Crystal, Case, Theory, Remark, Result
S replacing O near the interface of amorphous HfO2 on a single MoS2 layer, "1.4 Å deep in the a-HfO2 layer measured from interface 2, bonded to 3 Hf", HSE06+D3(BJ), one site in one model; the glass itself may hold the carrier; includes a wider rearrangement of the stack; not converged with the cell's size; an unsure charge correction; its depth differs with its charge; this method missed its lab check, "Fermi level at the +6/+4 charge-state crossover, relative to the monolayer MoS2 VBM 0.17 eV; depth of the (+6/+4) trap level below the conduction band edge of monolayer MoS2 1.95 eV; trap energy ET − EV for the +6/+4 transition, with respect to the a-HfO2 valence band 1.07 eV; CTL (+6/+4) depth below the a-HfO2 CBM 4.48 eV"
V_O with NH added near the interface between amorphous Al2O3 and monolayer MoS2, "within non-crystalline Al2O3, 1.5 Å from interface no. 1", TASK, one site in one model; one charge is only metastable; the glass itself may hold the carrier; the same calculation in HSE06 missed its lab check, "Fermi level at the +1/0 charge-state crossover, relative to the monolayer MoS2 VBM -0.15 eV"
an O vacancy near the interface of amorphous SiO2 on monolayer MoS2, "5.1 Å into the amorphous SiO2 from interface 1, at a site bonded to 2 Si", r2SCAN+rVV10, one site in one model; one charge is only metastable; the same calculation in HSE06 missed its lab check, "Fermi level at the +1/0 charge-state crossover, relative to the monolayer MoS2 VBM -0.64 eV"